Ni₂PdPtSi₂ (space group P3m1) by PBEsol (remark: doubtful: it includes the strain energy of another functional's geometry) -> enthalpy of formation -0.5 eV per atom